formula, symmetry, functional, result
Tl2AgAlF6, #225, DFT-r2SCAN, valence-band separation Ev1 − Ev2 0.00 eV
Hf3Mn2Co, Pmmm, DFT-r2SCAN, E_form -0.1 eV atom⁻¹
Rb3In3RuO8, R-3m, r2SCAN shifted to the HSE06 gap, computed absorption edge offset above Eg 0.08 eV; threshold energy for direct absorption of 10 per micrometer 4.17 eV; direct absorption coefficient at 589 nm 0.82 per μm; limiting efficiency of a 0.5-micrometre-thick solar cell based on the direct absorption spectrum 7.4 %
HfTa3N6, #11, DFT-r2SCAN, bulk modulus B0 300 GPa
U2MnCo3Si4, #115, DFT-r2SCAN, 3d-projected electron count per Co site in the occupied bands 8.0; occupied Co 3d band center relative to the Fermi level -1.88 eV; 3p-projected electron count per Si site in the occupied bands 2.8; occupied Si 3p band center relative to the Fermi level -3.43 eV
La3RhAg, #62, DFT-r2SCAN, density of electronic states at εF 0.90 per eV per atom
LaPdP, #194, DFT-r2SCAN, small-sphere absorption in water over the 400–700 nm range 13 μm²/μm³; small-sphere absorption in water over the 700–1350 nm range 1.8 μm²/μm³
YZnSi, #187, DFT-r2SCAN, shear modulus 71.9 GPa; Young's modulus E 171 GPa; lateral contraction ratio ν 0.19; crystal density 5.15 g/cm^3; bulk modulus B 90.1 GPa; Ranganathan–Ostoja-Starzewski anisotropy index 0.12
HfRh2, #62, DFT-r2SCAN, average Bader volume of Hf 12.1 Å^3; average Bader volume of Rh 17.7 Å^3
La3Ti2O4N3, #71, DFT-r2SCAN, cell volume per atom 13 Å³ per atom
AgMnP2Se6, #5, r2SCAN+rVV10, density of electronic states at εF 0.39 per eV per atom
Mg2Hf4Zr, #65, DFT-r2SCAN, NN Hf–Hf separation 3.08 angstrom; NN Mg–Mg separation 3.10 angstrom; NN Zr–Zr separation 3.10 angstrom